DFT results

1. HfSSe, free-standing 2D crystal: hybrid DFT (HSE06) (remark: doubtful) IP 6.09 eV